a shorted capacitor of polar (Pca21) Hf0.5Zr0.5O2 (111) between Ir(111) electrodes (6 cation planes thick, ordered alloy, fcc Ir strained to fit the film, abrupt single-domain model, polarization counted from cubic fluorite, with 1/2 O removed and 1/2 F added for each outermost cation at its top interface, polarized away from the top interface, at the interface that the polarization points toward) was studied in r²SCAN+rVV10 (remark: not checked against measurements), where its areal density of contacts from the film's O to the electrode's Ir equals 6.6 per nm², its shortest length of contacts from the film's O to the electrode's Ir equals 2.03 Å, its mean length of contacts from the film's O to the electrode's Ir equals 2.09 Å, its areal density of contacts from the film's Zr to the electrode's Ir equals 15.5 per nm², its shortest length of contacts from the film's Zr to the electrode's Ir equals 2.86 Å and its mean length of contacts from the film's Zr to the electrode's Ir equals 3.31 Å.